{"compound": "freestanding (110)-oriented tetragonal HfO₂ (P42/nmc) thin film with a thickness of 6 cation layers", "system": "NH₃ adsorbed on both surfaces at 1 per 26 Å² each, indexed to lattice parameters 3.6, 3.6 and 5.2 Å", "method": "PBEsol on r2SCAN+rVV10 geometries", "remark": "not checked against measurements; the film left that phase as it relaxed, and what it became depends on the search", "excess energy per surface area (mean of both faces, relative to the crystal and free NH3 at 0 K) [J/m²]": 0.324, "energy relative to the bulk monoclinic (P21/c) phase and free NH3 at 0 K [meV per cation]": 222.5}
{"compound": "the gas-phase dissociation Mo(PMe3)2⁺ → Mo(PMe3) + PMe3⁺", "method": "ωB97M-V//ωB97X-D3(BJ)", "remark": "not checked against measurements; a ground state's spin is unsure", "dissociation energy at 0 K [eV]": 4.85}
{"compound": "a-InZnO (In:Zn = 1:2)", "system": "In atom (neighbours O at 2.10, 2.13, 2.17, 2.17, 2.48 and 2.50 Å; nearest metal Zn at 3.10 Å; 4.75 Å from the defect) at an O vacancy (charge +1; the missing O was bonded to 2 In and 1 Zn; nearest metals Zn at 1.7 Å, In at 2.1 Å, In at 2.1 Å, Zn at 2.9 Å and Zn at 3.2 Å)", "method": "DFT-r2SCAN", "remark": "not checked against measurements; a learned potential made the glass; this method's Ga and In couplings were 30 to 70% too small in two measured radicals; the isotropic part lacks core polarization; this form is never the stable one in HSE06", "isotropic ¹¹⁵In hyperfine coupling [MHz]": 84.5, "principal ¹¹⁵In hyperfine value (smallest in size) [MHz]": 82.3, "principal ¹¹⁵In hyperfine value (middle in size) [MHz]": 82.8, "principal ¹¹⁵In hyperfine value (largest in size) [MHz]": 88.5}
{"compound": "amorphous Ga-Zn oxide (Ga:Zn = 2:1)", "system": "O atom (bonded to 2 Ga and 2 Zn; to 2 Ga and 1 Zn without the defect; 3.72 Å from the defect) at interstitial H (charge +1; as a hydroxyl; nearest metals Zn at 2.3 Å, Ga at 2.4 Å, Zn at 2.6 Å, Zn at 2.8 Å and Ga at 3.1 Å)", "method": "DFT-r2SCAN", "remark": "such values missed their lab check; a learned potential made the glass", "quadrupole coupling C_Q of ¹⁷O [MHz]": -4.03, "field-gradient asymmetry η": 0.50}
{"compound": "ring-opening reaction of cyclo[CCCH(O)CHCHCH]* to adsorbed CCHCHCHCH(C)O over Ru(101̄1)", "method": "harmonic transition-state theory on RPBE//rev-vdW-DF2", "log10 of the forward rate constant in s⁻¹ (200 °C)": 3.4, "log10 of the forward rate constant in s⁻¹ (300 °C)": 5.1, "log10 of the forward rate constant in s⁻¹ (400 °C)": 6.3, "log10 of the backward rate constant in s⁻¹ (300 °C)": 1.3}
{"compound": "Si(111), with one H on each top Si atom", "system": "etch step H2O2(g) → OH (on its neighbour Si) + OH (on the site's own Si), with the surface's Si-Si (the named bond) parted, which frees SiF3(OH) (the first reaction of H2O2 near the Si-Si back bond of (*Si)SiF3; once the site has reacted with 2 HF), 1.15 nm² cell", "method": "transition-state theory on HSE06-D3(BJ)//r2SCAN+rVV10", "remark": "r2SCAN+rVV10 missed its lab check on barriers; another bond may react more easily", "log10 of the rate of crossing the barrier in s⁻¹ (from the gas at 1 Torr, per free site, 25 °C)": -13.4, "log10 of the rate of crossing the barrier in s⁻¹ (from the gas at 1 Torr, per free site, 250 °C)": -6.8, "log10 of the rate of crossing the barrier in s⁻¹ (from the gas at 1 Torr, per free site, 600 °C)": -3.1, "log10 of the rate constant of crossing the barrier in s⁻¹ (from the adsorbed state, 25 °C)": -6.3, "log10 of the rate constant of crossing the barrier in s⁻¹ (from the adsorbed state, 250 °C)": 1.5}
{"compound": "the gas-phase dissociation SiCpMe2⁻ → SiMe2⁻ + Cp", "method": "ωB97M-V//ωB97X-D3(BJ)", "remark": "not checked against measurements", "dissociation energy at 0 K [eV]": 2.87}
{"compound": "aqueous [Ti(C2H5O2)(OH)3]", "system": "distorted trigonal bipyramidal, singlet, ligand bound by 1 alcohol O and 1 alcohol OH, protonated at coordinated alcohol O; ligand, in any protonation state: ethylene glycol", "method": "ωB97M-V/SMD//B3LYP-D4 with no outer waters", "intrinsic atomic orbital charge on Ti [e]": 1.49, "intrinsic atomic orbital charge on the ethylene glycol ligand [e]": -0.27, "mean intrinsic atomic orbital charge per hydroxide ligand [e]": -0.41, "intrinsic atomic orbital charge on the most positive H [e]": 0.424}
{"compound": "amorphous Ta₂O₅ with 4.7×10¹⁴ OH/cm²", "system": "reaction O-H* + Ru(C6H6)(chd) → O-Ru(chd)(C6H6·H)* (Ru(C6H6)(chd) = (benzene)(1,3-cyclohexadiene)ruthenium), lateral cell area: 1.27 nm²", "method": "rev-vdW-DF2//r2SCAN+rVV10", "remark": "r2SCAN+rVV10 missed its lab check on barriers; a lower path may exist; one patch of a glass that a learned potential made; the slab has a lower form", "activation barrier (from the adsorbed state) [eV]": 1.45, "transition-state energy (relative to the separated reactants) [eV]": 0.38}
{"compound": "methylated amorphous SiO₂ with 2.8 Si-CH₃/nm² and 1.4 OH/nm² (model of SiOCH)", "system": "reaction O-[C10H23Si]* + Ru(EtCp)2 → O-Ru(EtCp)* + [C10H23Si]EtCp (Ru(EtCp)2 = bis(ethylcyclopentadienyl)ruthenium) at a full inhibitor layer of (dimethylamino)dimethyl(octyl)silane (bound by SiMe2(nOct)(NMe2) + H* → SiC10H23* + C2H7N; 0.7 per nm²), lateral cell area 1.45 nm², under 10 Pa of gas", "method": "transition-state theory on r2SCAN+rVV10", "remark": "not checked against measurements; a higher saddle may lie on the way; from a constrained structure, not a true saddle; one patch of a glass that a learned potential made; the slab may have a lower form; with estimated vibrations", "log10 of the net rate per site in s⁻¹, ignoring competing reactions (150 °C)": -40.5, "log10 of the net rate per site in s⁻¹, ignoring competing reactions (250 °C)": -31.8, "log10 of the net rate per site in s⁻¹, ignoring competing reactions (350 °C)": -26.0}
{"compound": "aqueous-phase silicon–nitrogen bond hydrolysis assisted by H₃PO₄ in silicon nitride modeled as the Si(NH₂)₃-NHSiF₃ cluster", "system": "plus 3 explicit H2O, etchant conc. 1 M, proceeding associatively on a path other than the lowest found", "method": "ωB97M-V/SMD//B3LYP-D4", "remark": "this method missed its lab check; ωB97M-V's Si-N barriers are far below those from measured etch rates", "Gibbs energy barrier at 25 °C (largest rise from the reactants or any minimum reached first) [kJ/mol]": 119.3}
{"compound": "wurtzite GaN", "space_group": "P63mc", "system": "interstitial Ti, charge +3, spin 1/2, about Cs symmetry, nucleus: N with 1 Ti at 1.83 Å and 3 Ga at 1.98 to 2.05 Å, 1.83 Å from the atom with the most spin", "method": "r2SCAN on HSE06 geometries", "remark": "in a test radical the isotropic part was over 25% off the all-electron value", "isotropic ¹⁴N hyperfine coupling a [MHz]": -5.13, "axial ¹⁴N hyperfine coupling b (A∥ = a + 2b) [MHz]": 0.69}
{"compound": "the gas-phase dissociative ionization e⁻ + BH2(NEtMe) → BH2⁺ + NEtMe + 2 e⁻", "method": "CCSD(T)//ωB97X-D3(BJ)", "remark": "not checked against measurements", "thermochemical threshold energy at 0 K [eV]": 13.85}
{"compound": "amorphous In-Ga oxide (In:Ga = 1:1)", "system": "O atom (bonded to 2 In and 1 Ga; 3.88 Å from the defect) at interstitial H (charge -1; as a hydroxyl; nearest metals Ga at 2.3 Å, In at 2.5 Å, In at 2.8 Å, In at 3.1 Å and In at 3.4 Å)", "method": "DFT-r2SCAN", "remark": "such values missed their lab check; a learned potential made the glass; metals trap two of the electrons, and in HSE06 such forms are almost never as stable as charge +1; includes a lasting rearrangement of the glass", "quadrupole coupling C_Q of ¹⁷O [MHz]": 4.53, "field-gradient asymmetry η": 0.71}
{"compound": "SiHI adsorbed on Si-terminated IrSi(011) (axes b < a < c)", "method": "optB88-vdW//rev-vdW-DF2", "remark": "the same calculation in rev-vdW-DF2 missed its lab check", "formation energy (against SiH4(g), HI(g) and H2(g)) [eV]": -2.38}
{"compound": "zinc-blende gallium arsenide", "system": "pair made of a Ga vacancy and N at the As position, charge -2, spin 1/2, about C1 symmetry, nucleus: Ga with 4 As at 2.44 to 2.47 Å, 2.44 Å from the atom with the most spin", "method": "DFT-HSE06", "net spin on the atom (in its Voronoi cell) [electrons]": 0.009, "net s spin on the atom (in its PAW sphere) [electrons]": -0.002, "net p spin on the atom (in its PAW sphere) [electrons]": 0.001, "net d spin on the atom (in its PAW sphere) [electrons]": 0.005}